| crystal | theory | remark | result |
|---|---|---|---|
| VIr3(100) on a Cu2ZnSiTe4(001) substrate | r2SCAN+rVV10 | this method failed a lab check: work of separation | work of separation 2.65 J/m^2 |
| Pnma Ru4Si3(001) on P63/mmc Ti2AlC(0001) | r2SCAN+rVV10 | - | work of separation 4.93 J/m^2; shortest interatomic distance across the interface 2.46 angstrom; contact potential -0.23 eV |